First-principles data

HfTaTi₂O₈ (P4̄m2); DFT-PBE; net magnetization: 0.1 μB/atom
Cr3SiO8 (Pmmm), +1.6% uniaxial strain along [001]; DFT-PBEsol; net magnetization: 0.5 μB/atom
CrPO₅ (P4/n), in the unit cell of MoPO₅; DFT-PBEsol; net magnetization: 0.1 μB/atom
AgCoO₂ (P4/mmm); DFT-PBE (remark: not the ground state); net magnetization: 0.8 μB/atom